Calculations on Σ11 (113)[1-10] symmetric tilt grain boundary of CaF2-structured CoSi$_2$ with substitutional Ru on Co sites (solute concentration per unit boundary area: 1.07 nm⁻²) with PBEsol (remark: not checked against measurements) yield a segregation energy at the most favourable site relative to the corresponding bulk CoSi$_2$ site, negative if bound of -1.36 eV.